According to DFT-LDA, Be2SnSiAs4 (No. 82) (remark: doubtful: it includes the strain energy of another functional's geometry) has a formation energy per atom of -0.2 eV/atom. According to rev-vdW-DF2, a nanosheet of Pt3Sn2SeS9 (No. 8) (number of layers: 1) has a formation energy per atom of -0.4 eV/atom. At the hybrid DFT (HSE06) level, In5P2As2Sb (No. 8) shows a formation energy per atom of -0.3 eV/atom. According to DFT (r2SCAN), the W-Ir-Co compound WIr2Co (No. 40) (remark: doubtful) has a formation energy per atom of -0.2 eV/atom.